Calculations on BaSnGe (space group P212121) with DFT-r2SCAN yield a volume of 34.0 Å³/atom.

Calculations on InGa2Ta3N8 (space group R-3m) with r²SCANh yield a volume of 11.9 Å³/atom.

With DFT-PBEsol, we obtain for CaAu2Ga8 (space group I4/mmm) a volume of 19.1 Å³/atom.

With DFT-r2SCAN, we obtain for K4Dy3BiSe8 (space group R-3m) a volume of 29.3 Å³/atom.

With DFT-r2SCAN, we obtain for FeCo2Ni3Pt3 (space group C2) a volume of 12.5 Å³/atom.

Calculations on sodium lutetium fluoride (space group I41/amd) with DFT-r2SCAN yield a volume of 12.5 Å³/atom.

Calculations on Mo3B2S9 (space group P-62m) with r²SCAN+rVV10 yield a volume of 18.1 Å³/atom.

With vdW-DF-cx, we obtain for Ta2CS2 (space group P-3m1) a volume of 15.6 Å³/atom.

With DFT-r2SCAN, we obtain for Ca4N2F (space group P4/mmm) a volume of 17.5 Å³/atom.

With DFT-r2SCAN, we obtain for BeTi2O5 (space group Cmcm) a volume of 10.3 Å³/atom.

With DFT-r2SCAN, we obtain for ZnSb2 (space group C2/c) a volume of 30.4 Å³/atom.

With r²SCAN+U, we obtain for K2Cu2(SeO3)3 (space group P21/c) a volume of 14.3 Å³/atom.